Simulation summary

Calculations on a Ga dangling bond with two As and one O back-bond near the Al₂O₃/Ga-terminated GaAs(001) interface (0.8 Å into the GaAs from interface 1, the upper cation-terminated (001) face of GaAs against Al2O3, total charge 0, reaction: among the atoms of Ga-H + H′2, a step that breaks Al-H and H-H and forms Ga-H and H-H) with r²SCAN+rVV10 (remark: one path at one site in one model; a more direct path may be much lower; a doubtful saddle; no saddle lies above both ends; not checked against measurements) yield an energy of the transition state relative to the neutral passivated site alone and H2 in the gas of 1.57 eV. Calculations on an N dangling bond (backed by two Ga and one Al) near the interface of Si₃N₄ on the polar faces of Al₀.₂₅Ga₀.₇₅N (0.8 Å into the Al0.25Ga0.75N from interface 2, the N face, (000-1), of Al0.25Ga0.75N against Si3N4, total charge 0, reaction: N-H + H′2 → N-H′ + HH′) with r²SCAN+rVV10 (remark: one path at one site in one model; more than one step, with one saddle converged; not checked against measurements) yield an energy of the transition state relative to the neutral passivated site alone and H2 in the gas of 1.77 eV.